DFT results

1. interstitial H in amorphous InGaZnO4 (cooled at 3 K/ps), charge -1, as a hydroxyl whose O is bonded to Ga at 1.98 Å, Ga at 2.04 Å, Zn at 2.40 Å, with the next O 2.81 Å from H: DFT (r2SCAN) (remark: a learned potential made the glass; this method's wavenumbers just missed their lab check) harmonic O-H stretch wavenumber 3774 cm-1, O-H bond length 0.963 Å, Bader charge of H 0.56 e